Calculated properties

Crystal & Functional & Remark & E$_{m}$ of the substitutional Sn–Ir vacancy pair along [1$\bar{1}$0] [eV] & E$_{m}$ of the substitutional Sn–Ir vacancy pair along [33$\bar{2}$] [eV] \\
\hline
Sn transport along the Σ11 (113)/[1$\bar{1}$0] symmetric tilt grain boundary in face-centred cubic Ir & PBEsol & the same calculation in r2SCAN missed its lab check & 2.10 & 3.16 \\